r2SCAN+rVV10 run on silicon-rich hydrogenated amorphous silicon nitride (SiN:H) with 13% H (modelled as Si52N56H16), one Ar atom, at one cell's bottleneck, in a ring of 6 Si and 5 N atoms, centred 0.92 Å from the nearest atom of the undisturbed glass, closest contact Ar to N 2.52 Å (remark: the glass is a bond-switching model; bonds of the glass change) finished: diffusion jump length λ = 4.4 Å, maximum host-atom displacement between the endpoints of the migration step = 1.2 Å, single-hop migration barrier from the shallower site (coarser settings) = 0.48 eV, hopping barrier for that one jump from its deeper minimum, using coarser settings = 2.82 eV
r2SCAN+rVV10 run on a-Hf2Si2O5N2, one He atom, at one cell's bottleneck, in a ring of 2 Hf, 6 Si, 1 N and 7 O atoms, centred 1.97 Å from the nearest atom of the undisturbed glass, closest contact He to O 2.19 Å (remark: a learned potential made the glass) finished: diffusion jump length λ = 3.3 Å, maximum host-atom displacement between the endpoints of the migration step = 0.2 Å, single-hop migration barrier from the shallower site (coarser settings) = 0.02 eV, hopping barrier for that one jump from its deeper minimum, using coarser settings = 0.63 eV
r2SCAN+rVV10 run on a-Nb2O5, one Kr atom, at one cell's bottleneck, in a ring of 6 Nb and 6 O atoms, centred 1.84 Å from the nearest atom of the undisturbed glass, closest contact Kr to O 2.70 Å (remark: a learned potential made the glass) finished: diffusion jump length λ = 5.3 Å, maximum host-atom displacement between the endpoints of the migration step = 0.6 Å, single-hop migration barrier from the shallower site (coarser settings) = 1.87 eV, hopping barrier for that one jump from its deeper minimum, using coarser settings = 2.13 eV
r2SCAN+rVV10 run on amorphous Al3O3N, one N2 molecule, at one cell's bottleneck, in a ring of 5 Al, 2 N and 3 O atoms, centred 2.01 Å from the nearest atom of the undisturbed glass, closest contact N to O 2.15 Å (remark: a learned potential made the glass; bonds of the glass change; for the intact gas, which may also react with the glass; the gas is partly an ion, which semilocal DFT favours; a lower path may be missing) finished: diffusion jump length λ = 2.8 Å, maximum host-atom displacement between the endpoints of the migration step = 0.9 Å, single-hop migration barrier from the shallower site (coarser settings) = 0.22 eV, hopping barrier for that one jump from its deeper minimum, using coarser settings = 1.89 eV
r2SCAN+rVV10 run on a-Ga2O3, one N2 molecule, at one cell's bottleneck, in a ring of 5 Ga and 5 O atoms, centred 1.44 Å from the nearest atom of the undisturbed glass, closest contact N to Ga 2.26 Å (remark: a learned potential made the glass; bonds of the glass change; for the intact gas, which may also react with the glass; a lower path may be missing) finished: diffusion jump length λ = 4.4 Å, maximum host-atom displacement between the endpoints of the migration step = 0.9 Å, single-hop migration barrier from the shallower site (coarser settings) = 1.72 eV, hopping barrier for that one jump from its deeper minimum, using coarser settings = 1.83 eV